DFT results

(10-10)-oriented hexagonal NiSe surface, thickness t = 12.6 Å
functional: DFT (PBEsol)
γ_surf: 0.65 J m-2

NbAs2 (space group C2/m), (100) surface, 8.1 Å film
functional: PET-MAD-S 1.6 (machine-learned potential)
γ_surf: 1.47 J m-2

(110)-oriented ZnTe surface (space group F-43m), thickness t = 19.3 Å
functional: PET-OMAD-S (machine-learned potential)
γ_surf: 0.32 J m-2
measured: surface energy 0.56 J/m² ((110) face, fracture energy, fracture experiments)

wurtzite InAs (space group P63mc), (10-10) surface, 18.7 Å film
functional: DFT (PBEsol)
γ_surf: 0.47 J m-2
measured: InAs (F-43m): surface energy 0.43 J/m² (single crystal, (110) face, indentation)